compound; space group; system; functional; remark; energy of substitution [eV]
Na4KI5; #71; potassium-site calcium (Ca_K), site fraction 1/5; PET-OMAD-S (machine-learned potential); -; -1.01
GaPO2S2; #1; sulfur-site antimony (Sb_S) (site 1 of 2), site fraction 1/12; optB86b-vdW; doubtful: it includes the strain energy of another functional's geometry; 2.30
Zn2Si2P3As; #5; arsenic-site tellurium (Te_As), site fraction 1/4; HSE06; doubtful: it includes the strain energy of another functional's geometry; 1.58
Al2PBi; I-42d; Te substituting for P, 1 in 8; AM05; doubtful: it includes the strain energy of another functional's geometry; 1.10
Cu3NiPd4; #123; copper-site cobalt (Co_Cu) (site 2 of 3), site fraction 1/12; PBEsol; -; 0.52
Zn4Mg4Ba3; #121; barium-site potassium (K_Ba), site fraction 1/9; r²SCAN; -; 0.92
GaIn3As2Sb2; #38; indium-site aluminum (Al_In) (site 2 of 2), site fraction 1/12; PET-OMAD-S (machine-learned potential); -; -0.31
Zr3Pt2AuAl3; P31m; Fe substituting for Pt, 1 in 6; HSE06; -; 3.56
Co2ZrHf3; #26; cobalt-site gold (Au_Co) (next to 5 Hf and 2 Zr), site fraction 1/8; LDA; doubtful: it includes the strain energy of another functional's geometry; 0.12
Zn2Au2Ca3Sb4; #164; calcium-site barium (Ba_Ca) (12-fold site), site fraction 1/9; r²SCAN; -; -0.29
AlB2-type yttrium disilicide; -; silicon-site arsenic (As_Si), site fraction 1/24; r²SCAN; -; 0.02
Au3Co2Hf3; #189; gold-site platinum (Pt_Au), site fraction 1/9; r²SCAN; -; -0.96